Computed values

The reaction Zr(tfac)2* + Htfac(g) → Zr(tfac)3* + H* (on O) (tfac = trifluoroacetylacetonate) at a top Zr atom (originally bonded to 6 O) on clean monoclinic ZrO2(-111) surface (1.33 nm² cell) was studied in rev-vdW-DF2//r²SCAN+rVV10 (remark: not checked against measurements; a state may be metastable; crowded by its periodic images; the last uptake includes an O atom's return to its site), where its reaction energy ΔE for taking up the ligand equals -0.16 eV.
Within HSE06-D3(BJ)//r²SCAN+rVV10, the reaction Mg(Me2amd)* + F* + H(Me2amd)(g) → Mg(Me2amd)2* + HF(g) (Me2amd = N,N'-dimethylacetamidinate) at a top Mg atom (originally bonded to 5 F) on MgF2(110) (1.58 nm² cell) (remark: not checked against measurements; a state may be metastable; crowded by its periodic images) is found to have a reaction energy ΔE for taking up the ligand of 1.81 eV.